Computed values

Within HISS, the (Mg_Si–H_i) defect complex in 4H-CSi (on the quasi-cubic site of Si, net spin 1 μB at charge 0 and 0 μB at charge -1) (remark: from an extrapolated curve; such barriers missed their lab check, and real ones can be far lower) is found to have a classical activation energy for hole capture at charge -1, from the CC diagram of 0.17 eV.